DFT results

MoSi2-type U2Mo by HSE06 → calculated E_gap 0.00 eV
LiYbAg2Sb2 [P-3m1], +1.5% biaxial strain in the (0001) plane by PBEsol → calculated E_gap 0.00 eV